Calculated properties

| Compound | Case | Method | Remark | Result |
|---|---|---|---|---|
| one Sb atom on a free-standing octahedral (1T) PtSe2 monolayer missing one Se atom from its upper face | deposited from above, final relaxed position | r²SCAN+rVV10 | this method missed its lab check | out-of-plane position relative to the sheet center plane 1.54 Å |
| one Pd atom on free-standing monolayer 1H-WSe2 with O in place of one Se of the upper face | where it lands from below | r²SCAN+rVV10 | this method missed its lab check | out-of-plane position relative to the sheet center plane -2.96 Å |
| single Co atom on suspended single-layer InSe with one V_Se in the top face | at the top of the penetration barrier | r²SCAN+rVV10 | - | out-of-plane position relative to the sheet center plane -1.68 Å; Bader partial charge of cobalt 0.30 e; Hirshfeld spin moment of Co 1.55 μB; total spin magnetic moment 1 μB; shortest Co-Se distance 2.50 Å; shortest Co-In distance 2.56 Å |
| one Re atom on suspended single-layer 1H-MoS2 with one O substituting for S on the upper side | adatom binding site reached from the lower side | r²SCAN+rVV10 | this method missed its lab check | out-of-plane position relative to the sheet center plane -2.79 Å |
| one In atom on free-standing monolayer 1H-MoS2 with one S vacancy in the upper face, at 4% biaxial tension | where it lands from below | r²SCAN+rVV10 | this method missed its lab check | out-of-plane position relative to the sheet center plane -3.60 Å |
| one gold atom on free-standing monolayer 1H-WSe2 with one tungsten vacancy | deposited from above, final relaxed position | r²SCAN+rVV10 | this method missed its lab check | out-of-plane position relative to the sheet center plane 0.49 Å |
| K adatom on free-standing 1H-WS2 monolayer with a WS_3 vacancy cut from the upper face, one W removed with three of its S neighbours | adatom binding site reached from the lower side | r²SCAN+rVV10 | this method missed its lab check | out-of-plane position relative to the sheet center plane -3.33 Å |
| one Na atom on suspended single-layer 1H-WS2 with one O substituting for S on the upper side | at the top of the penetration barrier | r²SCAN+rVV10 | - | out-of-plane position relative to the sheet center plane -0.16 Å; Bader partial charge of sodium 0.79 e; Hirshfeld spin moment of Na 0.01 μB; total spin magnetic moment 1 μB; shortest Na-O distance 2.02 Å; shortest Na-W distance 2.30 Å |
| single Cr atom on suspended h-BN monolayer containing one Stone-Wales (5-7-7-5) defect | at the minimum-energy position | r²SCAN+rVV10 | the atom heals the defect | out-of-plane position relative to the sheet center plane -2.64 Å; Bader partial charge of chromium 0.10 e; Hirshfeld spin moment of Cr 5.65 μB; total spin magnetic moment 6 μB; shortest Cr-N distance 2.62 Å |
| one Li atom on free-standing monolayer h-BN with a single N vacancy | at the transition state for passing through | r²SCAN+rVV10 | - | out-of-plane position relative to the sheet center plane -0.55 Å; Bader partial charge of lithium 0.85 e; Hirshfeld spin moment of Li 0.10 μB; total spin magnetic moment 0 μB; shortest Li-B distance 1.80 Å; shortest Li-N distance 2.06 Å |
| one Au atom on suspended single-layer h-BN with a 21.8° tilt GB made of 5-7 rings, N-N bonded | deposited from above, final relaxed position | r²SCAN+rVV10 | this method missed its lab check | out-of-plane position relative to the sheet center plane 2.42 Å |
| one Ga atom on a free-standing octahedral (1T) ZrS2 monolayer missing one S atom from its upper face | adatom binding site reached from the lower side | r²SCAN+rVV10 | this method missed its lab check | out-of-plane position relative to the sheet center plane -3.12 Å |
| one Hf atom on a free-standing octahedral (1T) ZrS2 monolayer missing one S atom from its upper face | at the top of the penetration barrier | r²SCAN+rVV10 | - | out-of-plane position relative to the sheet center plane 0.84 Å; Bader partial charge of hafnium 1.68 e; shortest Hf-S distance 2.42 Å; shortest Hf-Zr distance 3.01 Å; deformation energy, E_def, of the 2D sheet 3.93 eV |
| single Sn atom on S-deficient freestanding monolayer 1H-WS2, two neighbouring S atoms removed from the top surface | deposited from above, final relaxed position | r²SCAN+rVV10 | this method missed its lab check | out-of-plane position relative to the sheet center plane 2.35 Å |
| one Cu atom on a free-standing octahedral (1T) HfSe2 monolayer missing one Se atom from its upper face | at the top of the penetration barrier | r²SCAN+rVV10 | - | out-of-plane position relative to the sheet center plane 0.16 Å; Bader partial charge of copper -0.45 e; shortest Cu-Hf distance 2.51 Å; shortest Cu-Se distance 2.70 Å; deformation energy, E_def, of the 2D sheet 0.21 eV |
| 1H-NbS2 monolayer, free-standing, with one top-side S point vacancy and one V atom | deposited from above, final relaxed position | rev-vdW-DF2 | the same calculation in r2SCAN+rVV10 missed its lab check | out-of-plane position relative to the sheet center plane 1.94 Å |
| one Bi atom on free-standing monolayer 1T-PtSe2 with one Se vacancy in the upper face | where it lands from above | r²SCAN+rVV10 | this method missed its lab check | out-of-plane position relative to the sheet center plane 1.66 Å |
| one Ir atom on suspended single-layer 1H-MoTe2 with one O substituting for Te on the upper side | at the top of the penetration barrier | r²SCAN+rVV10 | - | out-of-plane position relative to the sheet center plane -2.42 Å; Bader partial charge of iridium -0.60 e; Hirshfeld spin moment of Ir 0.41 μB; total spin magnetic moment 1 μB; shortest Ir-Te distance 2.46 Å; shortest Ir-Mo distance 2.51 Å |
| one Ni atom on free-standing monolayer 1T-HfS2 with one S vacancy in the upper face | where it lands from below | r²SCAN+rVV10 | this method missed its lab check | out-of-plane position relative to the sheet center plane -1.30 Å |
| one Mo atom on free-standing monolayer h-BN with a single N vacancy | where it lands from below | r²SCAN+rVV10 | this method missed its lab check | out-of-plane position relative to the sheet center plane -1.75 Å |
| single Pt atom on suspended single-layer GaS with one V_S in the top face | deposited from above, final relaxed position | r²SCAN+rVV10 | this method missed its lab check | out-of-plane position relative to the sheet center plane 2.48 Å |
| one In atom on free-standing monolayer 1H-TaS2 with O in place of one S of the upper face | where it lands from above | rev-vdW-DF2 | the same calculation in r2SCAN+rVV10 missed its lab check | out-of-plane position relative to the sheet center plane 3.35 Å |
| isolated Mn atom on free-standing monolayer octahedral (1T) PtSe2 with one Pt site vacant | deposited from above, final relaxed position | r²SCAN+rVV10 | this method missed its lab check; the atom pulls one of the sheet's from its place | out-of-plane position relative to the sheet center plane 0.12 Å |
| lone scandium atom on a free-standing one-layer 1H-TaS2 membrane with one missing S atom in the top face | adatom binding site reached from the lower side | rev-vdW-DF2 | the same calculation in r2SCAN+rVV10 missed its lab check | out-of-plane position relative to the sheet center plane -2.68 Å |
| one Ru atom on free-standing monolayer 1H-MoTe2 with O in place of one Te of the upper face | where it lands from below | r²SCAN+rVV10 | this method missed its lab check | out-of-plane position relative to the sheet center plane -2.84 Å |
| one Ag atom on suspended single-layer 1H-TaS2 with one O substituting for S on the upper side | adatom binding site reached from the lower side | rev-vdW-DF2 | the same calculation in r2SCAN+rVV10 missed its lab check | out-of-plane position relative to the sheet center plane -3.19 Å |
| single Cu atom on S-deficient freestanding monolayer 1H-WS2, two neighbouring S atoms removed from the top surface | adatom binding site reached from the lower side | r²SCAN+rVV10 | this method missed its lab check | out-of-plane position relative to the sheet center plane -2.72 Å |
| lone gold atom on a free-standing one-layer 1H-NbS2 membrane with one missing S atom in the top face | deposited from above, final relaxed position | rev-vdW-DF2 | the same calculation in r2SCAN+rVV10 missed its lab check | out-of-plane position relative to the sheet center plane 1.77 Å |
| single Fe atom on suspended single-layer InSe with one V_Se in the top face | adatom binding site reached from the lower side | r²SCAN+rVV10 | this method missed its lab check | out-of-plane position relative to the sheet center plane -2.89 Å |
| isolated Co atom on free-standing monolayer octahedral (1T) PtSe2 with one Pt site vacant | deposited from above, final relaxed position | r²SCAN+rVV10 | this method missed its lab check | out-of-plane position relative to the sheet center plane 2.46 Å |
| one Ni atom on free-standing monolayer h-BN with a Stone-Wales defect | where it lands from below | r²SCAN+rVV10 | this method missed its lab check; the atom heals the defect | out-of-plane position relative to the sheet center plane -1.99 Å |
| one nickel atom on free-standing monolayer 1H-WSe2 with one tungsten vacancy | adatom binding site reached from the lower side | r²SCAN+rVV10 | this method missed its lab check | out-of-plane position relative to the sheet center plane -0.23 Å |